Calculated properties

formula  symmetry  functional  result
AuBi3O6  P2/m  r²SCAN  ρ 9.863 g/cc; average nearest-neighbor distance 2.146 angstrom; a 3.972 angstrom; b-axis lattice constant 5.669 angstrom; unit-cell parameter c 6.989 angstrom; interaxial angle β in the conventional cell 100.2 deg
Mg2CuF8  C2/m  r²SCAN  ρ 3.685 g/cc; average nearest-neighbor distance 1.884 angstrom; a 8.887 angstrom; b-axis lattice constant 6.592 angstrom; unit-cell parameter c 4.075 angstrom; interaxial angle β in the conventional cell 94.21 deg
BaFeMnP2  I-4m2  GGA-PBEsol  ρ 5.900 g/cc; average nearest-neighbor distance 2.420 angstrom; a 3.786 angstrom; unit-cell parameter c 12.18 angstrom; avg. NN distance at the Mn site (4 neighbors) 2.201 angstrom
Mo2WN  P63/mmc  r²SCAN  ρ 12.28 g/cc; average nearest-neighbor distance 2.309 angstrom; a 2.839 angstrom; unit-cell parameter c 15.10 angstrom; avg. NN distance at the W site (12 neighbors) 2.877 angstrom